{"compound": "Rh2Ir9Pt", "space_group": "No. 123", "method": "r²SCAN", "EFG Vzz (Pt) [×10²¹ V/m²]": 1.00, "ηQ(Pt)": 0.00}
{"compound": "Ba2PtBi5", "space_group": "No. 107", "method": "r²SCAN+rVV10", "EFG Vzz (Pt) [×10²¹ V/m²]": 11.9, "ηQ(Pt)": 0.00}